Calculated properties

1. adsorbed SiCl2I2 on Ni/Si-terminated NiSi(111): rev-vdW-DF2 nearest-neighbour I_ads–Si_surf distance 3.14 Å, largest Cl-Si bond length inside the adsorbate 2.05 Å, largest Si-I bond length inside the adsorbate 2.49 Å